DFT results

Ga₂N₅Sc₃(001) (C2/m, no. 12), 9.8 Å thick film by GGA-PBEsol => VBM depth below vacuum 5.23 eV